The reaction O-AlEt2* + N2O → O-AlEt(OEt)* + N2 (oxidant's insertion; following O-H* + AlEt3 → O-AlEt2* + C2H6; the grafted Al is bonded to one O and one OH of the surface) on α-cristobalite SiO₂(101) slab with 4.9 single Si–OH groups per square nanometer of surface (simulation cell of area 1.63 nm²) was studied in transition-state theory on HSE06-D3(BJ)//r²SCAN+rVV10 (remark: not checked against measurements), where its log10 reaction rate (s⁻¹ per free site, from the gas, 1 Torr, 100 °C) equals -18.7, its log10 reaction rate (s⁻¹ per free site, from the gas, 1 Torr, 200 °C) equals -14.2, its log10 reaction rate (s⁻¹ per free site, from the gas, 1 Torr, 300 °C) equals -11.3, its log10 reaction rate (s⁻¹ per free site, from the gas, 1 Torr, 400 °C) equals -9.2, its log10 of the rate constant (s⁻¹) for reaction from the adsorbed state at 100 °C equals -11.7 and its log10 of the rate constant (s⁻¹) for reaction from the adsorbed state at 200 °C equals -6.6.